Calculations on barium strontium molybdenum oxide (Ba2SrMoO6) [P21/c, monoclinic] with an optimally tuned hybrid with spin-orbit coupling yield a theoretical band gap of 4.07 eV.